Simulation summary

When the etch step HBr(g) → Br (on 1 Si) + H (on 1 N) (HBr splitting its H-Br bond, starting over Si and N) on adsorbate-free β-Si$_{3}$N$_{4}$(10-10) (cell area 1.32 nm²) is calculated with r2SCAN+rVV10 (remark: not checked against measurements), the activation energy from the adsorbed state is 0.26 eV, the ΔE$_{TS}$ vs. isolated reactants is -0.44 eV and the activation energy of the reverse reaction is 1.62 eV.
When the reaction O-NbF4* + H2O → O-NbF3(OH)* + HF (co-reactant's ligand exchange; following O-H* + NbF5 → O-NbF4* + HF; the grafted Nb is bonded to one O and one OH of the surface) on hydroxylated α-cristobalite SiO$_{2}$(101) (single silanols, 4.9 OH/nm²) (cell area 1.63 nm²) is calculated with HSE06-D3(BJ)//r2SCAN+rVV10 with a CCSD(T) cluster correction (remark: r2SCAN+rVV10 missed its lab check on barriers), the activation energy from the adsorbed state is 0.89 eV, the ΔE$_{TS}$ (vs. separated reactants) is 0.04 eV, the reverse barrier height measured from the adsorbed product state is 0.03 eV and the overall activation energy (maximum energy increase from any state to any later state, including desorption) is 1.22 eV.
We ran ωB97M-V//r2SCAN+rVV10 on the reaction O-Y(C5H5)2* + H2O → O-Y(C5H5)(OH)* + CpH (co-reactant's ligand exchange; following O-H* + YCp3 → O-Y(C5H5)2* + CpH; the grafted Y is bonded to one O and one OH of the surface) on bixbyite Y$_{2}$O$_{3}$(111) ALD starting surface with 3.1 bridging hydroxyls (OH) per nm² (1.94 nm² supercell) (remark: r2SCAN+rVV10 missed its lab check on barriers; the barrier may be largely the molecule's release from another site) and found that its activation energy from the adsorbed state is 1.37 eV, its energy of the transition state above the separated reactants is 0.32 eV, its reverse reaction barrier relative to the adsorbed product state is 0.68 eV and its overall activation energy, largest rise from any state to a later one, with desorption included is 1.37 eV.
When the reaction CH3* + H* → CH4(g) (recombinative desorption) at an adatom and the nearest rest atom (Ge-CH3 and Ge-H) on otherwise clean Ge(111)-2×2 with adatoms (1.66 nm² cell) is calculated with HSE06-D3(BJ)//r2SCAN+rVV10 (remark: r2SCAN+rVV10 missed its lab check on barriers), the ΔE‡ is 2.43 eV and the reverse reaction barrier relative to the adsorbed product state is 2.21 eV.
We ran rev-vdW-DF2//r2SCAN+rVV10 on the etch step (*N)(*O)2Si(OH) + H2O(g) → (*N)(*O)Si(OH)2 + *OH (H2O breaking the Si-O back bond) on amorphous Si2N2O with 1.7 NH2, 3.4 OH and 3.4 NH per nm² (at the Si that starts bonded to O at 1.62, O at 1.63, O at 1.63 and N at 1.71 Å, whose 1.63 Å bond breaks, 1.18 nm² cell) (remark: r2SCAN+rVV10 missed its lab check on barriers; a higher saddle may lie on the way; its edge-sharing tetrahedra may be unusually reactive; one patch of a glass that a learned potential made; one site of one small amorphous model; the surface is metastable, as it has a lower form) and found that its activation energy from the adsorbed state is 1.64 eV, its ΔE$_{TS}$ vs. isolated reactants is 0.70 eV and its activation energy of the reverse reaction is 0.33 eV.
We ran RPBE//r2SCAN+rVV10 on the reaction N-TiCl3* + H → N-TiCl2* + HCl (ligand's removal by a hydrogen atom; following N-H* + TiCl4 → N-TiCl3* + HCl; the grafted Ti is bonded to one N and two NH of the surface) on TiN(111) terminated by a full NH layer at the next N lattice sites (0.93 nm² supercell) (remark: not checked against measurements) and found that its activation energy from the adsorbed state is -0.01 eV, its energy of the transition state above the separated reactants is 0.08 eV, its reverse reaction barrier relative to the adsorbed product state is 2.25 eV and its overall activation energy, largest rise from any state to a later one, with desorption included is 0.11 eV.
When the reaction CH3* + H* → CH4(g) (recombinative desorption) at the two atoms of the upper terrace's last dimer (Si-CH3 and Si-H) on 2×1-reconstructed Si(001) with rebonded SB steps and no spectator adsorbates (4.73 nm² supercell) is calculated with RPBE//r2SCAN+rVV10 (remark: r2SCAN+rVV10 missed its lab check on barriers; the steps were kept buckled, though a level form with spins is lower in some methods), the ΔE‡ is 2.69 eV.
When the reaction Si-C + CH3OH → Si-OCH3 + H-C of one molecule with one Si-C bond in amorphous SiOCN with 11 at.% H (Si$_{40}$O$_{40}$N$_{18}$C$_{10}$H$_{14}$ model) (for the bond that gave the lowest TS in the search) is calculated with r2SCAN on r2SCAN+rVV10 geometries (remark: barely checked against measurements; the glass is a bond-switching model; probably about 0.2 eV too low, to judge by coupled cluster on molecules), the reaction barrier measured from the molecule's most stable state beside the bond is 0.10 eV.
We ran HSE06-D3(BJ)//r2SCAN+rVV10 on the reaction OH* + H* → H2O(g) (recombinative desorption) at two neighbouring top atoms (Al-OH and Al-H) on otherwise H-covered AlN(0001) (H on three top atoms in four, 1.00 nm² cell) (remark: r2SCAN+rVV10 missed its lab check on barriers; a higher saddle may lie on the way) and found that its ΔE‡ is 2.27 eV, its reverse reaction barrier relative to the adsorbed product state is 0.18 eV and its overall activation energy, largest rise from any state to a later one, with desorption included is 4.01 eV.
We ran rev-vdW-DF2 on r2SCAN+rVV10 geometries on the reaction Si-O + NH3 → Si-NH2 + H-O of one molecule with one Si-O bond in a-Hf$_{2}$Si$_{2}$O$_{5}$N$_{2}$ (one low-TS site: 1.61 Å Si–O bond, target Si with 3 O and 1 N nearest neighbours, departing O with 1 Si and 1 Hf nearest neighbours at an angle of 166° to the bond) (remark: barely checked against measurements; a learned potential made the glass; other bonds change too; probably about 0.2 eV too low, to judge by coupled cluster on molecules; the search is unsure in glasses with a metal; the highest of 2 saddles; includes the molecule's move from another atom, where it may react more easily; the attacked bond doesn't fully break; a higher saddle may lie on the way) and found that its reaction barrier measured from the molecule's most stable state beside the bond is 1.10 eV.
We ran RPBE//r2SCAN+rVV10 on the etch step SOCl2(g) → Cl (on 1 Ge) + SOCl (on 1 Ge and 1 O) (SOCl2 breaking its S-Cl bond) on bare rutile GeO2(110) (1.07 nm² cell) (remark: not checked against measurements; sensitive to the slab's thickness) and found that its activation energy from the adsorbed state is 0.28 eV, its ΔE$_{TS}$ vs. isolated reactants is 0.61 eV, its activation energy of the reverse reaction is 0.61 eV and its overall energy barrier (largest rise from any state to a later one) is 0.61 eV.
When the reaction O-InMe2* + O3 → O-InMe(CH2-OOOH)* (oxidant's insertion; following O-H* + InMe3 → O-InMe2* + CH4; the grafted In is bonded to one O and one OH of the surface) on bixbyite In$_{2}$O$_{3}$(111) ALD starting surface with 3.4 bridging hydroxyls (OH) per nm² (1.78 nm² supercell) is calculated with HSE06-D3(BJ)//r2SCAN+rVV10 (remark: not checked against measurements; a higher saddle may lie on the way; a lower path may exist; one determinant describes ozone poorly), the activation energy from the adsorbed state is 0.99 eV, the energy of the transition state above the separated reactants is 0.35 eV, the reverse reaction barrier is 2.74 eV and the overall energy barrier (largest rise from any state to a later one) is 0.99 eV.
We ran ωB97M-V//r2SCAN+rVV10 on the ligand transfer O* + BBr3 → O-BBr2* + Br*, which hands Br to a top Mg atom (originally bonded to 5 O) on clean MgO(100) surface (1.41 nm² supercell) (remark: not checked against measurements; the ligand ends on another atom; the saddle may be that of another motion) and found that its activation energy from the adsorbed state is 0.74 eV, its ΔE$_{TS}$ (relative to the separated reactants) is -1.71 eV and its E$_{a}$,rev is 0.07 eV.
We ran HSE06-D3(BJ)//r2SCAN+rVV10 on the etch step *TiCl2 + *O + HF(g) + H2O(g) → *TiCl2-F + *O-H + H2O(g), where F is shared with Ti (HF splitting its H-F bond over TiCl2 and O, with H2O as the proton's relay) on chlorinated rutile TiO2(110), with 2.6 terminal Cl and 2.6 bridging Cl per nm² (at a site where one Ti atom starts bonded to O at 1.83, O at 1.84, O at 1.96, O at 2.01, Cl at 2.47, Cl at 2.50 Å, 1.15 nm² cell) (remark: not checked against measurements; a barrierless path may exist; a higher saddle may lie on the way; includes the strain of a crowded layer; sensitive to the slab's thickness; the barrier may be largely the molecule's release from another site; the saddle covers only a later part of the step) and found that its activation energy from the adsorbed state is 1.15 eV and its ΔE$_{TS}$ (relative to the separated reactants) is -0.97 eV.
We ran ωB97M-V//r2SCAN+rVV10 on the ligand transfer F* + TiCl4 → Cl* + TiFCl3, which hands Cl to a top Ga atom (originally bonded to 5 F) on amorphous GaF$_{3}$ (1.39 nm² supercell) (remark: r2SCAN+rVV10 missed its lab check on barriers; a higher saddle may lie on the way; a ligand has nearly transferred in the adsorbed state; a lower path may exist; one site of one small amorphous model; the barrier may be largely the molecule's release from another site; the saddle may be that of another motion) and found that its activation energy from the adsorbed state is 0.26 eV.
When the reaction C2H5* + H* → C2H6(g) (recombinative desorption) at two neighbouring top atoms (In-C2H5 and In-H) on otherwise hydrogen-covered InN(0001) surface (H-covered to 0.75 monolayer, 1.30 nm² periodic surface cell) is calculated with HSE06-D3(BJ)//r2SCAN+rVV10 (remark: r2SCAN+rVV10 missed its lab check on barriers), the ΔE‡ is 1.87 eV.
We ran RPBE//r2SCAN+rVV10 on the reaction NH2(g) + H* → NH3(g) (abstraction by a radical) at a surface C atom on hydrogen-terminated diamond (001) (2×1) surface (1.01 nm² supercell) (remark: r2SCAN+rVV10 missed its lab check on barriers) and found that its activation energy from the adsorbed state is 0.20 eV, its energy of the transition state above the separated reactants is 0.23 eV, its reverse reaction barrier relative to the adsorbed product state is 0.55 eV and its overall activation energy, largest rise from any state to a later one, with desorption included is 0.23 eV.
When the reaction W-O + NH3 → W-NH2 + H-O of one molecule with one W-O bond in a-WO$_{3}$ (for the bond that gave the lowest TS in the search) is calculated with r2SCAN+rVV10 (remark: barely checked against measurements; a learned potential made the glass; its cells are open ones, with large voids; probably about 0.2 eV too low, to judge by coupled cluster on molecules; the search is unsure in glasses with a metal), the reaction barrier measured from the molecule's most stable state beside the bond is 1.15 eV.
When the etch step (*Ge)(*Si)GeCl2 + HCl(g) → (*Ge)GeCl3 + *SiH (HCl breaking the Ge-Si back bond; once the site has reacted with 1 HCl) on Si$_{0.5}$Ge$_{0.5}$(100)(2×1) with two Cl per dimer (one on each atom) (at the Ge (initially Cl 2.17/2.18 Å, Si 2.41 Å, Ge 2.45 Å) where the 2.41 Å bond breaks, 1.22 nm² cell area) is calculated with HSE06-D3(BJ)//r2SCAN+rVV10 with a CCSD(T) cluster correction (remark: r2SCAN+rVV10 missed its lab check on barriers; a lower path may exist; includes the strain of a crowded layer; one random arrangement of the alloy), the activation energy from the adsorbed state is 2.32 eV, the ΔE$_{TS}$ vs. isolated reactants is 2.15 eV, the activation energy of the reverse reaction is 2.41 eV and the overall energy barrier (largest rise from any state to a later one) is 2.32 eV.
When the reaction N-TaCl4* + H → N-TaCl3* + HCl (ligand's removal by a hydrogen atom; following N-H* + TaCl5 → N-TaCl4* + HCl; the grafted Ta is bonded to one N of the surface) on θ-TaN(0001), with a full layer of NH in the places of the next N (0.89 nm² supercell) is calculated with rev-vdW-DF2//r2SCAN+rVV10 (remark: not checked against measurements; its electronic state is in doubt), the activation energy from the adsorbed state is 0.05 eV and the energy of the transition state above the separated reactants is -0.11 eV.
We ran r2SCAN+rVV10 on the reaction Ge-Se + H2 → Ge-H + H-Se of one molecule with one Ge-Se bond in a-GeSe (one typical bond, r = 2.52 Å, θ(Ge–Se–Ge) = 109°, nearest neighbors of attacked Ge: 3 Se, of leaving Se: 2 Ge) (remark: barely checked against measurements; a learned potential made the glass; probably about 0.2 eV too low, to judge by coupled cluster on molecules; the attacked bond doesn't fully break) and found that its reaction barrier measured from the molecule's most stable state beside the bond is 1.44 eV.
When the reaction O-AlEt2* + H2O → O-AlEt(OH)* + C2H6 (co-reactant's ligand exchange; following O-H* + AlEt3 → O-AlEt2* + C2H6; the grafted Al is bonded to two O of the surface) on hydroxylated monoclinic HfO2(001), with 7.6 bridging OH per nm² (1.06 nm² cell) is calculated with r2SCAN+rVV10 (remark: this method missed its lab check on barriers; the barrier may be largely the molecule's release from another site), the activation energy from the adsorbed state is 0.68 eV, the ΔE$_{TS}$ (vs. separated reactants) is -0.37 eV and the reverse barrier height measured from the adsorbed product state is 2.34 eV.
We ran RPBE//r2SCAN+rVV10 on the ligand transfer F* + Al(CH3)3 → CH3* + AlF(CH3)2, which hands CH3 to a top Sc atom (originally bonded to 5 F) on fivefold site on the (100) surface of ScF$_{3}$ (1.62 nm² supercell) (remark: r2SCAN+rVV10 missed its lab check on barriers; a lower path may exist; no saddle was found) and found that its activation energy from the adsorbed state is 1.30 eV.
When the etch step HBr(g) → Br (on 1 Ga) + H (on 1 P) (HBr splitting its H-Br bond, starting over Ga and P) on clean GaP(110) surface (1.25 nm² supercell) is calculated with r2SCAN+rVV10 (remark: not checked against measurements; no saddle was found; the barrier from the intact adsorbed state is unknown), the activation energy from the initial state is 0.00 eV.